Simulation summary

[DD-r2SCAN] m-HfO₂, (Sn_Hf + V_O) complex, on the O site with 3 Hf neighbours at a mean 2.08 Å, net spin 0 μB at charge +2 and 1 μB at charge +1, in a metastable form at charge +2 (remark: one charge is never the lowest (negative U); the host also self-traps holes; such barriers missed their lab check, and real ones can be far lower): classical capture barrier from the configuration-coordinate curves (hole capture at charge +1) = 0.91 eV, Marcus capture barrier (hole capture at charge +1) = 0.71 eV